Simulation summary

| Compound | Symmetry | System | Functional | Remark | Work function [eV] | measured |
|---|---|---|---|---|---|---|
| CoSi(310) | P2₁3, #198 | outer planes as cut: Co/Si/Si/Co at depths of 0.0/0.1/0.3/0.5 Å | RPBE//rev-vdW-DF2 | not checked against measurements | 4.6 | CoSi (P213): work function = 4.87 eV (polycrystal) |
| Rh₂Si(101) | Pnma, #62 | outer planes as cut: Rh/Rh/Si/Si at depths of 0.0/0.2/0.5/1.5 Å, axes: 5.5 × 3.9 × 7.4 Å | r2SCAN+rVV10//rev-vdW-DF2 | not checked against measurements | 4.6 | - |
| Al(111) under 3% of biaxial compression | - | - | RPBE | - | 4.0 | - |
| ScSi(021) | Cmcm, #63 | outer planes as cut: Si/Sc/Sc/Si at depths of 0.0/1.1/1.3/2.4 Å, axes: 4.0 × 9.9 × 3.7 Å | rev-vdW-DF2 | not checked against measurements | 4.6 | - |
| WSi₂(530) | - | C11b structure, unreconstructed, vicinal to (110) | PBEsol | not checked against measurements | 4.6 | - |
| WAl5 | P6322 | (10-10) surface, outer planes as cut: Al3W/Al3W/Al4/AlW at depths of 0.0/1.4/2.8/4.2 Å | optB88-vdW//rev-vdW-DF2 | not checked against measurements | 4.3 | - |
| Ru(21̄1̄0) | P6₃/mmc, #194 | miscut from (101̄0), no reconstruction, short first interlayer spacing on the terrace, second-lowest-energy step-edge termination (PBEsol), minimum coordination number 5 at Ru | LDA on rescaled PBEsol geometries | not checked against measurements | 4.5 | Ru (hexagonal close packed, P63/mmc): work function = 4.71 eV |
| VSi₂(101̄1) | P6₂22, #180 | outer planes as cut: Si/VSi/V/VSi at depths of 0.0/0.5/1.1/1.7 Å | r2SCAN+rVV10//rev-vdW-DF2 | not checked against measurements | 4.7 | VSi2 (P6222): work function = 3.2 eV (298 K) |
| Cr-substituted Ir(111) with 25% Cr in the first atomic layer | - | - | PBEsol | the added element's arrangement is assumed | 5.5 | - |
| CoSi₂(221) | - | unreconstructed fluorite lattice, miscut from (111), terraces capped by a whole Si-Co-Si triple layer, energetically preferred edge in PBEsol with chemical potentials halfway between their limits, 6-coordinate Co as the most undercoordinated atom, bulk stoichiometry preserved | RPBE on rescaled PBEsol geometries | not checked against measurements | 4.8 | - |
| Mo₅Si₃(100) | I4/mcm, #140 | outer planes as cut: Si2/Mo2/Mo2Si2/Mo2 at depths of 0.0/0.9/1.6/2.4 Å, axes: 9.7 × 9.7 × 4.9 Å | r2SCAN+rVV10//rev-vdW-DF2 | not checked against measurements | 5.1 | - |
| PtSi(001) | Pnma, #62 | outer planes as cut: Pt/Si/Si/Pt at depths of 0.0/0.7/1.7/2.3 Å, axes: 5.7 × 3.6 × 6.0 Å | r2SCAN+rVV10//rev-vdW-DF2 | not checked against measurements | 4.9 | PtSi (Pnma): work function = 5.4 eV (300 K) |
| MoSi₂(211) | I4/mmm, #139 | outer planes as cut: Si/Si/Mo/Si at depths of 0.0/0.5/0.9/1.4 Å, axes: 3.2 × 3.2 × 7.9 Å | RPBE//rev-vdW-DF2 | not checked against measurements | 4.9 | MoSi2 (I4/mmm): work function = 4.73 eV |
| Ni₂Si(111) | Pnma, #62 | outer planes as cut: Ni/Ni/Ni/Ni at depths of 0.0/0.2/0.3/0.5 Å, axes: 5.0 × 3.7 × 7.0 Å | rev-vdW-DF2 | not checked against measurements | 5.0 | Ni2Si (Pnma): work function = 4.9 eV |
| TaSi2 | P6422 | (10-12) surface, outer planes as cut: TaSi/Si/Si/Si at depths of 0.0/0.4/0.8/0.9 Å | rev-vdW-DF2 | not checked against measurements | 4.5 | TaSi2 (P6222): work function = 4.71 eV (298 K) |
| NiSi2 | - | (335) surface, fluorite structure, unreconstructed, terrace ending in a whole Si-Ni-Si layer, vicinal to (111), lowest-energy edge termination in PBEsol at midway chemical potentials, whose least coordinated atom is Si with 5 neighbours, stoichiometric | RPBE on rescaled PBEsol geometries | not checked against measurements | 4.7 | - |
| Pt2Si | I4/mmm | (103) surface, outer planes as cut: Pt/Pt/Si/Pt at depths of 0.0/0.9/1.3/1.8 Å, axes: 4.0 × 4.0 × 6.0 Å | optB88-vdW//rev-vdW-DF2 | not checked against measurements | 5.5 | Pt2Si (I4/mmm): work function = 5.6 eV (approximate mid-value of reported values) |
| HfSi(100) | Pnma, #62 | outer planes as cut: Si/Hf/Hf/Si at depths of 0.0/0.9/1.9/2.8 Å, axes: 6.9 × 3.8 × 5.2 Å | rev-vdW-DF2 | not checked against measurements | 5.0 | - |
| W(110) with Ti in a quarter of its top layer | - | - | PBEsol | the added element's arrangement is assumed | 4.8 | - |
| RhSi(101) | Pnma, #62 | outer planes as cut: Si/Si/Rh2/Rh2 at depths of 0.0/0.5/0.7/2.4 Å, axes: 5.6 × 3.1 × 6.4 Å | rev-vdW-DF2 | not checked against measurements | 5.2 | - |
| NbSi₂(101̄2) | P6₄22, #181 | outer planes as cut: Nb/Nb/Si/Si at depths of 0.0/0.4/0.5/0.8 Å | RPBE//rev-vdW-DF2 | not checked against measurements | 3.6 | NbSi2 (P6222): work function = 4.18 eV (298 K) |
| NiSi(201) | Pnma, #62 | outer planes as cut: Ni/Si/Ni/Si at depths of 0.0/0.1/0.3/0.6 Å, axes: 5.2 × 3.4 × 5.6 Å | r2SCAN+rVV10//rev-vdW-DF2 | not checked against measurements | 5.0 | NiSi (Pnma): work function = 4.84 eV |
| two-monolayer pseudomorphic Ni film on Cu(111) | - | - | PBEsol | the added element's arrangement is assumed | 5.2 | - |
| Al₃Sc(211) | Pm3̄m, #221 | outer planes as cut: AlSc/Al2/AlSc/Al2 at depths of 0.0/0.8/1.7/2.5 Å | RPBE//rev-vdW-DF2 | not checked against measurements | 3.8 | - |